First-principles data

| Crystal | Symmetry | System | Functional | Remark | Density of states N(E) averaged over approximately EF ± 0.2 eV [states/eV per atom] |
|---|---|---|---|---|---|
| MgLaCu2Al | I-4m2 | (100) surface, 6.2 Å film | HSE06 | doubtful | 0.736 |